Calculated properties

## h-BN in P63/mmc, N on B's site, net spin 0 μB at charge +2 and 1 μB at charge +1
HSE06 results
remark: such values missed their lab check
full width at half maximum of the emission band at 0 K for electron capture at charge +2: 0.62 eV

## monoclinic Ga2O3, Ga-site Sr (Sr_Ga), 6-fold O-coordinated Ga site, mean distance 2.00 Å, total magnetic moment 1 μB for q = +2 and 2 μB for q = +1
DD-r²SCAN results
remark: the same atoms are lower as another defect; the spin is unsure; may be a broken-symmetry spin state; such values missed their lab check
full width at half maximum of the emission band at 0 K for electron capture at charge +2: 0.60 eV